Calculations on calcia with AFQMC yield a crystal binding energy relative to isolated atoms of 5.520 eV per atom. In the lab, it shows a cohesive energy of 1062 kJ/mol (standard enthalpy of atomisation).
Calculations on SrPbSO6 [P312, no. 149] with AFQMC yield a crystal binding energy relative to isolated atoms of 4.181 eV per atom.
Calculations on B4 magnesium monoxide with AFQMC yield a crystal binding energy relative to isolated atoms of 5.086 eV per atom. Measurements on MgO (Fm-3m) find a cohesive energy of 998.5 kJ/mol, or 5.174 eV per atom (standard enthalpy of atomisation).
Calculations on CuAu-ordered copper aluminum selenide with AFQMC yield a crystal binding energy relative to isolated atoms of 3.791 eV per atom.
With AFQMC, we obtain for NaH [P63/mmc] a crystal binding energy relative to isolated atoms of 1.976 eV per atom. Experiment gives NaH (Fm-3m) a cohesive energy of 91.8 kcal/mol (298 K).
With AFQMC, we obtain for zinc-blende SnC [F-43m] a crystal binding energy relative to isolated atoms of 4.809 eV per atom.
Calculations on InBiSe2 [R3m] with AFQMC yield a crystal binding energy relative to isolated atoms of 3.012 eV per atom.
Calculations on BaHSCl [P6_3mc, no. 186] with AFQMC yield a crystal binding energy relative to isolated atoms of 3.905 eV per atom.
Calculations on NaCuC2 [P4/mmm, no. 123] with AFQMC yield a crystal binding energy relative to isolated atoms of 4.710 eV per atom.
Calculations on zinc-blende beryllium monosulfide [F-43m, no. 216] with AFQMC yield a crystal binding energy relative to isolated atoms of 4.568 eV per atom. Experimentally, it has a cohesive energy of 200 kcal/mol (four-coordinate structure).
With AFQMC, we obtain for B3As2Sb [Imm2, no. 44] a crystal binding energy relative to isolated atoms of 4.433 eV per atom.
Calculations on BaCa2O3 [Immm, no. 71] with AFQMC yield a crystal binding energy relative to isolated atoms of 5.257 eV per atom.
Calculations on sodium tellurate(VI) [I4/mmm, no. 139] with AFQMC yield a crystal binding energy relative to isolated atoms of 3.679 eV per atom.
With AFQMC, we obtain for Li2AgPSe4 [I-42m] a crystal binding energy relative to isolated atoms of 3.166 eV per atom.
Calculations on CdSiN2 [I-42d, no. 122] with AFQMC yield a crystal binding energy relative to isolated atoms of 4.625 eV per atom.
With AFQMC, we obtain for chalcopyrite CuBS2 a crystal binding energy relative to isolated atoms of 4.421 eV per atom.
Calculations on Ga2BP3 [Imm2, no. 44] with AFQMC yield a crystal binding energy relative to isolated atoms of 4.122 eV per atom.
Calculations on AgGaGeO4 [I-4, no. 82] with AFQMC yield a crystal binding energy relative to isolated atoms of 4.545 eV per atom.
With AFQMC, we obtain for BiAlO3 [Amm2, no. 38] a crystal binding energy relative to isolated atoms of 5.190 eV per atom.
With AFQMC, we obtain for NaH2N [Pmmn] a crystal binding energy relative to isolated atoms of 3.067 eV per atom.
Calculations on RbSiH2 [C2, no. 5] with AFQMC yield a crystal binding energy relative to isolated atoms of 2.717 eV per atom.
With AFQMC, we obtain for disodium peroxide [P6_3/mmc, no. 194] a crystal binding energy relative to isolated atoms of 3.121 eV per atom.
With AFQMC, we obtain for H4NF [P-43m] a crystal binding energy relative to isolated atoms of 3.448 eV per atom.
Calculations on Li4CdN2 [R-3m] with AFQMC yield a crystal binding energy relative to isolated atoms of 2.821 eV per atom.
Calculations on MgAlPSe [R3m, no. 160] with AFQMC yield a crystal binding energy relative to isolated atoms of 3.871 eV per atom.
Calculations on B2CTe [I-42d] with AFQMC yield a crystal binding energy relative to isolated atoms of 5.032 eV per atom.
Calculations on Bi2S3 [R-3m] with AFQMC yield a crystal binding energy relative to isolated atoms of 3.263 eV per atom. In experiments on Bi2S3 (Pnma), the cohesive energy is 1393.7 kJ/mol (298 K, standard enthalpy of atomisation).
Calculations on potassium bisulfide [P2_1/m, no. 11] with AFQMC yield a crystal binding energy relative to isolated atoms of 3.009 eV per atom.
Calculations on thallium bismuth diselenide [R3m, no. 160] with AFQMC yield a crystal binding energy relative to isolated atoms of 3.023 eV per atom.
Calculations on In2TeS4 [I4/m, no. 87] with AFQMC yield a crystal binding energy relative to isolated atoms of 3.284 eV per atom.
Calculations on RbNa2H2F [I4/mmm] with AFQMC yield a crystal binding energy relative to isolated atoms of 2.525 eV per atom.
With AFQMC, we obtain for BaSrO4 [Amm2] a crystal binding energy relative to isolated atoms of 4.417 eV per atom.